First-principles data

NbMo3S7Se in Pm, +3% biaxial strain in the (001) plane | GFN1-xTB (tight binding) (remark: doubtful: it relaxed to a cell whose proportions differ from the given one's by over 8%) | DOS within ~0.4 eV of EF: 0.462 states/eV per atom | energy difference ΔE with respect to the unstrained lattice: 16.25 meV atom⁻¹ | average in-plane stress (tensile positive): 4.538 GPa
tetragonal ordered Cs0.5Rb0.5AgF3 in #123, P4/mmm ordered phase, 33% dissimilar pairs | r²SCAN (remark: doubtful: the cells may differ in a second way, such as a distortion that only some of them made, so their differences needn't come from the stated change) | DOS within ~0.4 eV of EF: 0.282 states/eV per atom | ΔE relative to the I422 configuration: -0.521 meV atom⁻¹
orthorhombic ordered PtGe0.5Si0.5 in #26, -1.5% [010] uniaxial strain | LAK | DOS within ~0.4 eV of EF: 0.220 states/eV per atom
trigonal HfTaNb2N4 in #156, P3m1 ordered phase, 20% dissimilar pairs | PBE | DOS within ~0.4 eV of EF: 0.245 states/eV per atom | E − E(P-6m2 order, 40% unlike pairs): -4.324 meV atom⁻¹
monoclinic Hf5N5O2 in #12, -1.5% axial strain along [010] at fixed cross-section | SCAN | DOS within ~0.4 eV of EF: 0.093 states/eV per atom
trigonal ordered WSnS0.5Se3.5 in #156 | revPBE | DOS within ~0.4 eV of EF: 0.242 states/eV per atom
In2AlB3N6 in P3m1 | r2SCAN+rVV10 | DOS within ~0.4 eV of EF: 0.334 states/eV per atom
WMo2N3 in C2/m, C2/m order with 33% unlike pairs | PBEsol | DOS within ~0.4 eV of EF: 0.466 states/eV per atom
tetragonal RbAu4In2 in #140, +1.6% [001] uniaxial strain | PBEsol (remark: doubtful) | DOS within ~0.4 eV of EF: 0.359 states/eV per atom | energy difference ΔE with respect to the unstrained lattice: 1.261 meV atom⁻¹
orthorhombic Ta2W3Ge2Si8 in #42, under biaxial strain of +2% in the (001) plane | r2SCAN+SOC | DOS within ~0.4 eV of EF: 0.239 states/eV per atom
orthorhombic AlB7P8 in #44, at p = 0.5 GPa | PBE+D3(BJ) | DOS within ~0.4 eV of EF: 0.056 states/eV per atom
Zr4HfSe10 in Immm | PBEsol | DOS within ~0.4 eV of EF: 0.691 states/eV per atom
antiperovskite Co3InN, NSP calculation | LDA | DOS within ~0.4 eV of EF: 1.177 states/eV per atom
tetragonal RuNiAl2 in #99, +1% [001] uniaxial strain | PBE | DOS within ~0.4 eV of EF: 0.474 states/eV per atom | energy difference ΔE with respect to the unstrained lattice: 0.950 meV atom⁻¹ | stress along the uniaxial loading direction (positive for tension): 2.359 GPa
rhombohedral Be3MnAu3Cd in #146 | PBEsol | DOS within ~0.4 eV of EF: 0.349 states/eV per atom | largest single-site spin moment (m_max): 3.651 Bohr magnetons
monoclinic ordered Ta0.25Nb0.75S2 in #10, under biaxial strain of +1.5% in the (001) plane | GFN1-xTB (tight binding) (remark: doubtful: this method may have relaxed the cell to another structure than the given one) | DOS within ~0.4 eV of EF: 1.187 states/eV per atom | energy difference ΔE with respect to the unstrained lattice: 3.832 meV atom⁻¹ | average in-plane stress (tensile positive): 2.253 GPa
MnCoPt in I4mm, on the lattice of MnCoNi | LDA | DOS within ~0.4 eV of EF: 1.040 states/eV per atom | largest single-site spin moment (m_max): 1.470 Bohr magnetons
cubic Ca3TaO4 in #221 | r²SCAN (remark: doubtful) | DOS within ~0.4 eV of EF: 0.355 states/eV per atom
cubic LiAlFe4Se8 in #216, using the LiAlCo4Se8 cell parameters | WC | DOS within ~0.4 eV of EF: 0.793 states/eV per atom | spin polarisation of the electronic states near the Fermi level: -66.79 % | largest single-site spin moment (m_max): 1.029 Bohr magnetons
trigonal ordered TiMoSe0.5Te3.5 in #156 | rev-vdW-DF2 | DOS within ~0.4 eV of EF: 0.465 states/eV per atom
orthorhombic ordered WGe0.5Si0.5O4 in #35 | PBEsol | DOS within ~0.4 eV of EF: 0.280 states/eV per atom
monoclinic TiNb2N3 in #12, under biaxial strain of -1.2% in the (001) plane | PBE | DOS within ~0.4 eV of EF: 0.434 states/eV per atom | energy difference ΔE with respect to the unstrained lattice: 4.363 meV atom⁻¹ | average in-plane stress (tensile positive): -5.536 GPa
monoclinic Mn4Ir3RhSi4 in #6 | LAK | DOS within ~0.4 eV of EF: 0.276 states/eV per atom | spin polarisation of the electronic states near the Fermi level: -3.19 % | largest single-site spin moment (m_max): 3.841 Bohr magnetons
cubic titanium(III) fluoride in #221 | PBE | DOS within ~0.4 eV of EF: 0.544 states/eV per atom | spin polarisation of the electronic states near the Fermi level: 96.42 % | largest single-site spin moment (m_max): 0.918 Bohr magnetons